Simulation summary

PW91 gives HfZr2CN2 (space group P-3m1) a mean density of states in a window of roughly ±0.2 eV centred on EF of 0.290 states/eV per atom.
DFT (LDA) gives fluorite-type Ga₂Pt (-2% (110) biaxial strain) a mean density of states in a window of roughly ±0.2 eV centred on EF of 0.385 states/eV per atom and a mean Fermi speed of 10.27 10⁵ m/s.
DFT (LDA) predicts that half-Heusler BiCuMg (space group F4̄3m) has a mean density of states in a window of roughly ±0.2 eV centred on EF of 0.185 states/eV per atom and a mean Fermi speed of 7.962 10⁵ m/s.
DFT-PBE gives famatinite Cu₃SbS₄ (at 8 gigapascals) a mean density of states in a window of roughly ±0.2 eV centred on EF of 0.182 states/eV per atom.
AM05 predicts that face-centered cubic K has a mean density of states in a window of roughly ±0.2 eV centred on EF of 0.771 states/eV per atom, a mean Fermi speed of 8.051 10⁵ m/s, a Hill shear modulus of 1.24 GPa, a polycrystalline Young's modulus (Hill) of 3.32 GPa, a C11 of 3.92 GPa and a C12 of 3.22 GPa. Experiment gives K (Im-3m) a Young's modulus of 3.5 GPa. Experiment gives K (phase not stated) a shear modulus of 1.3 GPa (90 K, low reliability).
DFT-r2SCAN gives HfZr3N4 (space group P4/mmm) a mean density of states in a window of roughly ±0.2 eV centred on EF of 0.306 states/eV per atom, a Hill shear modulus of 160.3 GPa, a polycrystalline Young's modulus (Hill) of 400.9 GPa, a C11 of 469.7 GPa, a C12 of 204.7 GPa and a C13 of 124.1 GPa.
DFT (LDA) predicts that Ag₂SrGe₂ (space group I4/mmm) (lattice fixed to that of SrAg₂Si₂) has a mean density of states in a window of roughly ±0.2 eV centred on EF of 0.284 states/eV per atom.
DFT-r2SCAN gives NiAs-type PdTe (-0.75% (0001) biaxial strain) a mean density of states in a window of roughly ±0.2 eV centred on EF of 0.492 states/eV per atom, a mean Fermi speed of 5.858 10⁵ m/s, an E_strained − E_unstrained of 1.175 meV/atom and an average in-plane stress (σxx + σyy)/2 (tensile > 0) of -1.182 GPa.
WC gives rhombohedral Sb (space group R-3m) (remark: doubtful) a mean density of states in a window of roughly ±0.2 eV centred on EF of 0.081 states/eV per atom.
rev-vdW-DF2 predicts that SnNa (space group P4/mmm) (remark: doubtful: the k-mesh, or the interpolation on it, may be too coarse) has a mean density of states in a window of roughly ±0.2 eV centred on EF of 0.471 states/eV per atom.
LDA (VWN) gives Al (space group I4₁/amd) a mean density of states in a window of roughly ±0.2 eV centred on EF of 0.496 states/eV per atom and a mean Fermi speed of 13.71 10⁵ m/s.
DFT-PBEsol gives hexagonal NiSb (under uniaxial strain of -1.5% in the [0001] direction) a mean density of states in a window of roughly ±0.2 eV centred on EF of 0.530 states/eV per atom, a mean Fermi speed of 5.963 10⁵ m/s, an orientationally averaged unscreened plasma frequency of 6.414 eV, a Drude plasma frequency for light polarized in the basal plane of 6.640 eV, a ħω_p,c of 5.935 eV and a (ρλ)_avg over directions of 9.206 10⁻¹⁶ Ω m².